Simulation summary

[r²SCAN+rVV10] a free-standing (011) film of 8 cation layers cut from monoclinic (P21/c) ZrO2, with 5 H2O taken up on each face per 38 Å² cell (remark: not checked against measurements): relative energy (references: bulk monoclinic P21/c and free H2O, 0 K) = -250.6 meV per cation
[LDA on r²SCAN+rVV10 geometries] free-standing (110) slab of monoclinic (P21/c) HfO2 with 8 cation layers, 4 H2O(ads) per side per cell, cell area 38 Å² (remark: not checked against measurements): relative energy (references: bulk monoclinic P21/c and free H2O, 0 K) = -341.1 meV per cation
[r²SCAN on r²SCAN+rVV10 geometries] a free-standing (010) film of 6 cation layers cut from polar orthorhombic (Pca21) Hf0.5Zr0.5O2, polar axis c, Hf and Zr in alternate planes, with 3 H2O taken up on each face per 27 Å² cell (remark: not checked against measurements): relative energy (references: bulk monoclinic P21/c and free H2O, 0 K) = -69.7 meV per cation, energy of the parent bulk crystal relative to the bulk monoclinic (P21/c) phase = 54.6 meV per cation